Computed values

1. orthorhombic TiV₂SnO in Cmcm, #63: DFT-r2SCAN average bond length from V to its 2 closest atoms 2.048 Å